Compound & Space group & Theory & Energy above hull [meV/atom] & Cohesive energy [eV/atom] & Density [g/cm³] \\
\hline
Li2Mg[B6O7(OH)6]2·2H2O & P-1 & r2SCAN+rVV10 & 0.0 & 5.38 & 2.08 \\
H8LaN4Na & Cc & r²SCAN & 0.0 & 3.63 & 2.55 \\